Calculations on a neutral P vacancy (site 3 of 4) in In6AlP7 (space group I-4m2) (28-atom cell, from the pure elements) with MACE-MPA-0+D3(BJ) (machine-learned potential) yield a ΔE$_{f}$ of 2.64 eV. With PET-OMAD-S (machine-learned potential), we obtain for neutral antisite zinc on the silicon sublattice ($\mathrm{Zn_{Si}}$) in Cu$_{2}$ZnSiSe$_{4}$ (space group I-4) (32-atom cell, from the pure elements) a ΔE$_{f}$ of 0.32 eV. With GGA-PBEsol, we obtain for a neutral Li interstitial in AlSb (space group F-43m) (32-atom cell, Sb-rich) a ΔE$_{f}$ of 0.27 eV. Calculations on a neutral native carbon interstitial ($\mathrm{C_{i}}$) in Zr$_{2}$CSn MAX phase (32-atom cell, from the pure elements) with GGA-PBEsol yield a ΔE$_{f}$ of 2.40 eV. With GGA-PBEsol, we obtain for a neutral Ga vacancy in Li2RhGa (space group F-43m) (32-atom cell, from the pure elements) a ΔE$_{f}$ of 2.80 eV. Calculations on neutral antisite lithium on the sodium sublattice ($\mathrm{Li_{Na}}$) in NaLiNb$_{2}$O$_{6}$ (space group R3) (40-atom cell, from the pure elements) with MACE-MPA-0 (machine-learned potential) yield a ΔE$_{f}$ of -0.23 eV. Calculations on the neutral potassium vacancy ($\mathrm{V_{K}}$) (4-fold site) in K$_{3}$TaO$_{8}$ (space group I-42m) (24-atom cell, from the pure elements) with SCAN (remark: doubtful: it includes the strain energy of another functional's geometry) yield a ΔE$_{f}$ of 4.73 eV. Experimentally, Pd (fcc, Fm-3m) has a vacancy formation energy of 1.85 eV. Calculations on a neutral palladium vacancy ($\mathrm{V_{Pd}}$) in face-centered cubic Pd (27-atom cell, from the pure elements) with GFN1-xTB (tight binding) yield a ΔE$_{f}$ of 0.88 eV. With GGA-PBEsol, we obtain for a neutral native platinum interstitial ($\mathrm{Pt_{i}}$) in PtCuAl$_{4}$ (space group P4/mmm) (24-atom cell, from the pure elements) a ΔE$_{f}$ of -2.25 eV. Calculations on the neutral carbon vacancy ($\mathrm{V_{C}}$) (site 3 of 6) in ZrTaC$_{2}$ (space group Pmm2) (24-atom cell, from the pure elements) with GGA-PBEsol yield a ΔE$_{f}$ of 0.87 eV. Calculations on a neutral N vacancy (site 6 of 8) in Ge3Si3N8 (space group Pm) (28-atom cell, from the pure elements) with PET-OMat-S (machine-learned potential) yield a ΔE$_{f}$ of 4.08 eV. With PET-MAD-S 1.6+D3(BJ) (machine-learned potential), we obtain for the neutral sulfur vacancy ($\mathrm{V_{S}}$) (site 1 of 3) in ordered SnS$_{1.5}$Se$_{0.5}$ (space group P3m1) (24-atom cell, from the pure elements) a ΔE$_{f}$ of 2.19 eV. With BLYP+D3(BJ), we obtain for neutral antisite sulfur on the zinc sublattice ($\mathrm{S_{Zn}}$) in zinc-blende ZnS (space group F-43m) (32-atom cell, Zn-rich) (remark: doubtful: it includes the strain energy of another functional's geometry) a ΔE$_{f}$ of 5.70 eV. Calculations on neutral antisite silicon on the germanium sublattice ($\mathrm{Si_{Ge}}$) in zinc-blende Si$_{0.5}$Ge$_{0.5}$ (54-atom cell, Ge-rich) with PET-OMat-S (machine-learned potential) yield a ΔE$_{f}$ of -0.08 eV. With r²SCAN, we obtain for a neutral native aluminum interstitial ($\mathrm{Al_{i}}$) in ordered Ba$_{0.5}$Ca$_{0.5}$Al$_{2}$ (space group Pmmm) (24-atom cell, from the pure elements) (remark: doubtful: it includes the strain energy of another functional's geometry) a ΔE$_{f}$ of 0.33 eV. Calculations on neutral antisite magnesium on the zirconium sublattice ($\mathrm{Mg_{Zr}}$) in MgCu$_{2}$ZrC$_{2}$ (space group P4/mmm) (24-atom cell, from the pure elements) with RPBE (remark: doubtful: it includes the strain energy of another functional's geometry) yield a ΔE$_{f}$ of 2.16 eV. With SevenNet-l3i5 (machine-learned potential), we obtain for a neutral Pb vacancy (site 2 of 2) in MgPb3Se4 (space group R-3m) (32-atom cell, from the pure elements) a ΔE$_{f}$ of 1.53 eV. Calculations on the neutral phosphorus vacancy ($\mathrm{V_{P}}$) (next to 3 Be and 1 Ge) in BeGeAsP (space group Pm) (32-atom cell, from the pure elements) with PET-OMat-S (machine-learned potential) yield a ΔE$_{f}$ of 1.60 eV. Calculations on the neutral indium vacancy ($\mathrm{V_{In}}$) in InAlAsSb (space group P3m1) (36-atom cell, from the pure elements) with SCAN (remark: doubtful: it includes the strain energy of another functional's geometry) yield a ΔE$_{f}$ of 3.51 eV. With GGA-PBEsol, we obtain for a neutral O vacancy in spinel CdIn2O4 (space group Fd-3m) (28-atom cell, from the pure elements) a ΔE$_{f}$ of 3.70 eV. With GGA-PBE, we obtain for neutral antisite indium on the gallium sublattice ($\mathrm{In_{Ga}}$) (next to 1 As and 3 P) in InGaPAs (space group P3m1) (32-atom cell, from the pure elements) (remark: doubtful: it includes the strain energy of another functional's geometry) a ΔE$_{f}$ of 0.37 eV. Calculations on the neutral indium vacancy ($\mathrm{V_{In}}$) in zinc-blende InN (32-atom cell, In-rich) with DFT-LDA (remark: doubtful: it includes the strain energy of another functional's geometry) yield a ΔE$_{f}$ of 6.89 eV. Calculations on a neutral Ti vacancy in TiNbAlC (space group P-6m2) (32-atom cell, from the pure elements) with PET-OMat-S (machine-learned potential) yield a ΔE$_{f}$ of 4.79 eV. Calculations on the neutral scandium vacancy ($\mathrm{V_{Sc}}$) (site 3 of 3) in Sc$_{6}$InN$_{7}$ (space group C2/m) (42-atom cell, from the pure elements) with GGA-PBE (remark: doubtful: it includes the strain energy of another functional's geometry) yield a ΔE$_{f}$ of 9.16 eV.